Q: What does r²SCAN give for the recoil ejection of F from the surface of H-capped Si(111) (one H per first-layer Si) functionalized with 7.8 F per nm² by displacement of H (fluorine at the very top of the slab, attached through 1 F–Si bond, recoiling perpendicularly outward, 0 K, 1.15 nm² cell) (remark: this method missed its lab check on differences between elements' cohesive energies)?
A: The unrelaxed removal energy of neutral F (all atoms fixed) is 5.72 eV.